* 4H-SiC (space group P6_3mc, hexagonal), interstitial Rh atom, net spin 1 μB at charge 0 and 0 μB at charge -1: HISS (remark: the carrier changes its orbital on the way; such barriers missed their lab check, and real ones can be far lower) Marcus barrier height for hole trapping at the defect with charge -1 0.54 eV
* m-ZrO2, Co on the Zr site, net spin 4 μB at charge -1 and 3 μB at charge -2: DD-r2SCAN (remark: the host also self-traps holes; such barriers missed their lab check, and real ones can be far lower) Marcus barrier height for hole trapping at the defect with charge -2 0.47 eV
* monoclinic HfO2, interstitial Ti atom, net spin 0 μB at charge +4 and 1 μB at charge +3: DD-r2SCAN (remark: such barriers missed their lab check, and real ones can be far lower) Marcus barrier for conduction-band electron capture by the +4 charge state 1.23 eV
* α-quartz SiO2 (space group P3_221, trigonal), Si interstitial, net spin 0 μB at charge +2 and 1 μB at charge +1, in a metastable form at charge +1: HISS (remark: one vibration describes it poorly; such barriers missed their lab check, and real ones can be far lower) Marcus barrier for conduction-band electron capture by the +2 charge state 0.41 eV
* β-Ga2O3, Ag on the Ga site, on the Ga site with 6 O neighbours at a mean 2.00 Å, net spin 2 μB at charge 0 and 1 μB at charge -1: DD-r2SCAN (remark: such barriers missed their lab check, and real ones can be far lower) Marcus barrier for conduction-band electron capture by the 0 charge state 0.60 eV
* corundum (Al2O3), Br on the O site, net spin 1 μB at charge +2 and 0 μB at charge +1, in a metastable form at charge +1: HISS (remark: one charge is never the lowest (negative U); such barriers missed their lab check, and real ones can be far lower) Marcus barrier height for hole trapping at the defect with charge +1 0.00 eV
* wurtzite AlN, Si on the N site, net spin 1 μB at charge +4 and 2 μB at charge +3: DD-r2SCAN (remark: it has rearranged away from the named sites; one charge is never the lowest (negative U); an unsure charge correction; one vibration describes it poorly; such barriers missed their lab check, and real ones can be far lower) Marcus barrier for conduction-band electron capture by the +4 charge state 1.70 eV, Marcus barrier height for hole trapping at the defect with charge +3 0.01 eV
* wurtzite GaN (space group P63mc), Sn on Ga's site next to a vacancy of Ga, net spin 2 μB at charge 0 and 1 μB at charge -1: DD-r2SCAN (remark: such barriers missed their lab check, and real ones can be far lower) Marcus barrier for conduction-band electron capture by the 0 charge state 0.59 eV, Marcus barrier height for hole trapping at the defect with charge -1 0.55 eV
* c-Si, Pt–Na defect pair (Pt(Si)–Na(i)), net spin 1 μB at charge +2 and 0 μB at charge +1: HISS (remark: the spin is unsure; the pair isn't bound at some charges; other motions may carry the capture; the carrier changes its orbital on the way; such barriers missed their lab check, and real ones can be far lower) Marcus barrier for conduction-band electron capture by the +2 charge state 1.97 eV
* wurtzite ZnO (space group P6_3mc, hexagonal), Rh on the Zn site, net spin 2 μB at charge +1 and 3 μB at charge 0: HSE (remark: a lower electronic state was found; one vibration describes it poorly; from an extrapolated curve; such barriers missed their lab check, and real ones can be far lower) Marcus barrier for conduction-band electron capture by the +1 charge state 0.05 eV, classical barrier for hole capture at charge state 0 (configuration-coordinate diagram) 0.03 eV, Marcus barrier height for hole trapping at the defect with charge 0 0.01 eV
* InGaZnO4 (space group P2/m, monoclinic), Sn–vacancy defect pair (Sn(Ga)–V(O)), with its cations ordered, on the O site with 2 Ga + 2 Zn neighbours at a mean 1.99 Å, net spin 1 μB at charge +2 and 0 μB at charge +1: r²SCAN (remark: one charge is never the lowest (negative U); the pair isn't bound at some charges; from an extrapolated curve; such barriers missed their lab check, and real ones can be far lower) Marcus barrier for conduction-band electron capture by the +2 charge state 0.19 eV, Marcus barrier height for hole trapping at the defect with charge +1 0.15 eV
* zinc blende GaP, Ru on the Ga site, net spin 0 μB at charge +1 and 1 μB at charge 0: DD-r2SCAN (remark: such barriers missed their lab check, and real ones can be far lower) Marcus barrier for conduction-band electron capture by the +1 charge state 2.10 eV, classical barrier for hole capture at charge state 0 (configuration-coordinate diagram) 0.81 eV, Marcus barrier height for hole trapping at the defect with charge 0 0.56 eV
* HfZrO4 (space group Pc), Pt on Hf's site, net spin 0 μB at charge -2 and 1 μB at charge -3, in a metastable form at charge -3: DD-r2SCAN (remark: one charge is never the lowest (negative U); the host also self-traps holes; such barriers missed their lab check, and real ones can be far lower) Marcus barrier height for hole trapping at the defect with charge -3 2.28 eV
* MgO (space group Fm-3m, cubic), P on the O site, net spin 0 μB at charge +5 and 1 μB at charge +4: HSE (remark: it has rearranged away from the named sites; one charge is never the lowest (negative U); an unsure charge correction; the carrier changes its orbital on the way; one vibration describes it poorly; such barriers missed their lab check, and real ones can be far lower) Marcus barrier for conduction-band electron capture by the +5 charge state 0.30 eV, classical barrier for hole capture at charge state +4 (configuration-coordinate diagram) 0.27 eV, Marcus barrier height for hole trapping at the defect with charge +4 0.03 eV
* diamond-cubic Ge (space group Fd-3m, cubic), vacancy–F defect pair (V(Ge)–F(i)), net spin 0 μB at charge +1 and 1 μB at charge 0: r²SCAN (remark: one charge would lose its carrier to a band; other motions may carry the capture; such barriers missed their lab check, and real ones can be far lower) Marcus barrier for conduction-band electron capture by the +1 charge state 0.79 eV
* sinoite (Si2N2O), Si vacancy, net spin 0 μB at charge -2 and 1 μB at charge -3, in a metastable form at charge -2: HSE (remark: a lower electronic state was found; the carrier changes its orbital on the way; one vibration describes it poorly; such barriers missed their lab check, and real ones can be far lower) Marcus barrier for conduction-band electron capture by the -2 charge state 0.00 eV